DFT results

Within r²SCAN, a neutral Y vacancy defect (VY) in La2YLuO6 (P21/c, #14) (calculated in a cell of 40 atoms) is found to have a mean outward shift of the defect site's first shell of neighbours of 0.126 Å and a largest shift of a host atom of 0.183 Å.
Within r²SCAN, a neutral Sb-on-In antisite (SbIn) (site 2 of 2) in InAl2Sb3 (Pm, #6) (calculated in a cell of 48 atoms) is found to have a mean outward shift of the defect site's first shell of neighbours of 0.141 Å and a largest shift of a host atom of 0.213 Å.